Calculated properties

Within PBEsol, ScN in P63/mmc (at 10 GPa) is found to have a lowest optical phonon at the zone centre (negative if imaginary) of 281.5 cm⁻¹.